We ran r²SCAN+rVV10 on K<sub>3</sub>AsSe<sub>3</sub> (P2<sub>1</sub>3) and found that its net magnetization is 0.00 μB/atom.